Simulation summary

* GaS (space group P-6m2), sheet, 4 layers: r2SCAN+rVV10 electron band mass 0.47 mₑ